Task: estimate the GFN1-xTB (tight binding) result for Mo2 S6 W1 (Cm) (uniaxial strain ∥ [010]: +1.5%, transverse dimensions constant).
Answer: computed minimum direct band gap 1.532 eV

Task: estimate the GGA-PBE result for a free-standing 2D crystal of ordered Sn0.5Ge0.5O (uniaxial strain εxx = +1.2%, x ∥ shortest lattice vector).
Answer: CBM depth below vacuum 2.50 eV

Q: What does PET-MAD-S 1.6 (machine-learned potential) give for GaAlN2 (R-3m)?
A: The volume is 8.8 Å^3/atom.

Q: What does PBE+U give for Au1 Ba1 Gd1 Si3 (Fddd)?
A: The largest atomic spin magnetic moment is 6.960 μB.

Q: What does GGA-PBE give for Al1 N3 Sc2 (Immm)?
A: The hole effective mass mh* harmonically averaged over directions is 0.392 m0.

Q: What does LDA give for Mo1 Se3 Ta1 Te1 (P3m1)?
A: The average DOS within approximately ±0.4 eV of the Fermi level is 0.416 states/eV per atom and the largest atomic spin magnetic moment is 0.000 μB.

Q: What does PET-OMat-S (machine-learned potential) give for Ge3 Pd2 Pt4 (Amm2) (remark: without LO-TO splitting)?
A: The ω_max(Γ) is 236 cm^-1.

Q: What does GGA-PBEsol give for Ga1 In1 O3 (R3c) (constrained to the ScInO3 lattice) (remark: doubtful)?
A: The static k value is 22.1.

Task: estimate the r²SCAN result for ordered Ta2.5Nb0.5Sb (P-4m2) (-1% biaxial strain parallel to (001)).
Answer: average DOS within approximately ±0.2 eV of the Fermi level 0.324 states/eV per atom, elastic strain energy 5.022 meV per atom and average in-plane normal stress (+ tensile, − compressive) -4.420 GPa

Task: estimate the MACE-MPA-0 (machine-learned potential) result for Cu1 O2 Zn1 (P4/mmm).
Answer: volume 9.9 Å^3/atom

Task: estimate the GGA-PBE result for ordered Cd0.25Zn0.75O (Amm2) (+1.5% biaxial strain parallel to (001)).
Answer: unit-cell edge length a 3.397 Å, b-axis lattice constant 6.849 Å, cell parameter along the c axis 9.331 Å, volumetric mass density 5.700 g/cm³, avg. NN distance rNN 2.031 Å and shortest center-to-vertex distance in the Zn coordination polyhedron 1.980 Å

Q: What does GGA-PBE give for CoTe (cobalt(II) telluride) (P63/mmc) (+0.75% biaxial strain parallel to (0001))?
A: The volume is 17.7 Å^3/atom.